Computed values

DFT-r2SCAN predicts that AgZn3Ga3 [P63/m] has an Ag 4d orbital occupancy per atom of 9.8, an occupied Ag 4d band center relative to the Fermi level of -5.84 eV, a Zn 3d orbital occupancy per atom of 10, an occupied Zn 3d band center relative to the Fermi level of -7.97 eV, a Ga 4s orbital occupancy per atom of 1.3 and an occupied Ga 4s band center relative to the Fermi level of -5.70 eV.
r²SCAN+rVV10 predicts that Rb3TiSe3 [C2/m] has a Rb 4p orbital occupancy per atom of 6.0, an occupied Rb 4p band centre relative to the VBM of -12.42 eV, a Ti 3d orbital occupancy per atom of 2.8, an occupied Ti 3d band centre relative to the VBM of -2.33 eV, a Se 4p orbital occupancy per atom of 5.0 and an occupied Se 4p band centre relative to the VBM of -3.03 eV.
DFT-r2SCAN gives Pd14CuSi [Amm2] a Pd 4d orbital occupancy per atom of 9.3, an occupied Pd 4d band center relative to the Fermi level of -2.57 eV, a Cu 3d orbital occupancy per atom of 9.8, an occupied Cu 3d band center relative to the Fermi level of -2.10 eV, a Si 3p orbital occupancy per atom of 2.5 and an occupied Si 3p band center relative to the Fermi level of -4.63 eV.
DFT-r2SCAN gives AuIrSe4 [P2/m] an Au 5d orbital occupancy per atom of 9.3, an occupied Au 5d band centre relative to the VBM of -4.81 eV, an Ir 5d orbital occupancy per atom of 7.7, an occupied Ir 5d band centre relative to the VBM of -3.03 eV, a Se 4p orbital occupancy per atom of 4.3 and an occupied Se 4p band centre relative to the VBM of -3.77 eV.
DFT-r2SCAN gives Au5Zn2 [C2/c] an Au 5d orbital occupancy per atom of 9.8, an occupied Au 5d band center relative to the Fermi level of -4.67 eV, a Zn 3d orbital occupancy per atom of 10 and an occupied Zn 3d band center relative to the Fermi level of -7.77 eV.
DFT-r2SCAN gives Ru5ZnSi4 [P4/mmm] a Ru 4d orbital occupancy per atom of 7.6, an occupied Ru 4d band center relative to the Fermi level of -2.85 eV, a Zn 3d orbital occupancy per atom of 9.9, an occupied Zn 3d band center relative to the Fermi level of -7.06 eV, a Si 3p orbital occupancy per atom of 2.6 and an occupied Si 3p band center relative to the Fermi level of -5.01 eV.
DFT-r2SCAN gives Fe3Ge [Pm-3m] a Fe 3d orbital occupancy per atom of 6.8, an occupied Fe 3d band center relative to the Fermi level of -2.87 eV, a Ge 4s orbital occupancy per atom of 1.5, an occupied Ge 4s band center relative to the Fermi level of -9.94 eV, a Ge 4p orbital occupancy per atom of 3.3 and an occupied Ge 4p band center relative to the Fermi level of -4.58 eV.
r²SCAN+U predicts that Ra2CuPoO6 [I4/mmm] has a Cu 3d orbital occupancy per atom of 9.2, an occupied Cu 3d band centre relative to the VBM of -3.61 eV, a Po 6p orbital occupancy per atom of 1.3, an occupied Po 6p band centre relative to the VBM of -4.84 eV, an O 2p orbital occupancy per atom of 5.2 and an occupied O 2p band centre relative to the VBM of -1.89 eV.
DFT-r2SCAN predicts that Ba2BN2H [Pnma] has a Ba 5p orbital occupancy per atom of 6.0, an occupied Ba 5p band centre relative to the VBM of -11.76 eV, a B 2p orbital occupancy per atom of 1.6, an occupied B 2p band centre relative to the VBM of -2.67 eV, a N 2p orbital occupancy per atom of 4.5 and an occupied N 2p band centre relative to the VBM of -1.90 eV.
DFT-r2SCAN predicts that MnAu4 [Immm] has a Mn 3d orbital occupancy per atom of 5.5, an occupied Mn 3d band center relative to the Fermi level of -3.41 eV, an Au 5d orbital occupancy per atom of 9.7 and an occupied Au 5d band center relative to the Fermi level of -4.55 eV.
DFT-r2SCAN predicts that FrSeO2F [P21/m] has a Se 4p orbital occupancy per atom of 2.1, an occupied Se 4p band centre relative to the VBM of -4.30 eV, an O 2p orbital occupancy per atom of 4.9, an occupied O 2p band centre relative to the VBM of -1.84 eV, a F 2p orbital occupancy per atom of 5.6 and an occupied F 2p band centre relative to the VBM of -3.52 eV.
DFT-r2SCAN predicts that Ba3Zn3In2 [Cmcm] has an In 5p orbital occupancy per atom of 3.4 and an occupied In 5p band center relative to the Fermi level of -1.54 eV.
DFT-r2SCAN predicts that Sr2Pd4Zn3Sn [P-4m2] has a Pd 4d orbital occupancy per atom of 9.6, an occupied Pd 4d band center relative to the Fermi level of -3.09 eV, a Zn 3d orbital occupancy per atom of 10, an occupied Zn 3d band center relative to the Fermi level of -7.26 eV, a Sn 5s orbital occupancy per atom of 1.6 and an occupied Sn 5s band center relative to the Fermi level of -7.51 eV.
DFT-r2SCAN gives SrIr2Sn2 [I4/mmm] an Ir 5d orbital occupancy per atom of 8.2, an occupied Ir 5d band center relative to the Fermi level of -2.85 eV, a Sn 5s orbital occupancy per atom of 1.4, an occupied Sn 5s band center relative to the Fermi level of -8.06 eV, a Sn 5p orbital occupancy per atom of 2.8 and an occupied Sn 5p band center relative to the Fermi level of -3.67 eV.
DFT-r2SCAN gives Ni2ZnIn2 [Immm] an In 5p orbital occupancy per atom of 2.4 and an occupied In 5p band center relative to the Fermi level of -3.79 eV.
DFT-r2SCAN predicts that Hf3Co4Ge2Si2 [Immm] has a Hf 5d orbital occupancy per atom of 3.2, an occupied Hf 5d band center relative to the Fermi level of -2.96 eV, a Co 3d orbital occupancy per atom of 7.9, an occupied Co 3d band center relative to the Fermi level of -1.99 eV, a Ge 4s orbital occupancy per atom of 1.3 and an occupied Ge 4s band center relative to the Fermi level of -9.55 eV.